Within r2SCAN on r2SCAN+rVV10 geometries, a surface O atom (bonded to 2 H and La; donating an H bond to O; 0.1 Å above the adsorbate-free surface's top heavy atom) beside intact adsorbed acetylacetone (enol) on (0001)-oriented hexagonal La2O3 with a hydroxylated surface carrying 10.0 OH sites per nm² (surface coverage 0.83 nm⁻²) (remark: one of several forms of this termination; the surface is metastable, as it has a lower form; at best metastable, as a reacted form is lower; a bond of the surface opens) is found to have a net Bader charge of the oxygen atom in the ground state of -1.33 e.

A surface O atom (bonded to 2 Hf, and to C of the adsorbate; 0.1 Å above the adsorbate-free surface's top heavy atom) beside intact adsorbed hexafluorobutadiene on bare monoclinic HfO2(-111) (coverage 0.76 per nm²) was studied in r2SCAN on r2SCAN+rVV10 geometries (remark: at best metastable, as a reacted form is lower), where its net Bader charge of the oxygen atom in the ground state equals -1.29 e and its Bader charge on core-ionised O, counting the hole's positive charge equals -0.76 e.

The complex formed by a Ti substitutional on Zr and a F substitutional on O (Ti(Zr)–F(O)) in monoclinic ZrO2 (defect charge +1, O site with CN = 3, host d(O–Zr) = 2.05–2.16 Å) was studied in DFT-r2SCAN, where its Bader atomic charge at a single O site (distance to defect centre: 2.0 Å) equals -1.25 e, its Bader atomic charge at a single O site (distance to defect centre: 2.1 Å) equals -1.21 e, its Bader atomic charge at a single O site (distance to defect centre: 2.2 Å) equals -1.30 e, its Bader atomic charge at a single O site (distance to defect centre: 2.4 Å) equals -1.33 e, its Bader atomic charge at a single Zr site (distance to defect centre: 2.8 Å) equals 2.67 e and its Bader atomic charge at a single O site (distance to defect centre: 2.9 Å) equals -1.29 e.

Within r2SCAN on r2SCAN+rVV10 geometries, a surface O atom (bonded to H and Si, and to Zr of the adsorbate; 0.1 Å above the adsorbate-free surface's top heavy atom) beside the adsorbed product of the step O-Zr(NMe2)3* + H → O-Zr(NMe2)2(NMeCH2)* + H2 (earlier: Zr(NMe2)4 binds at O-H and loses NMe2 as HNMe2) on (101)-oriented α-cristobalite SiO2 with a single-silanol surface concentration of 4.9 × 10¹⁴ cm⁻² (surface coverage 0.61 nm⁻²) (remark: the product may have lower forms) is found to have a net Bader charge of the oxygen atom in the ground state of -1.47 e and a Bader charge on core-ionised O, counting the hole's positive charge of -1.06 e.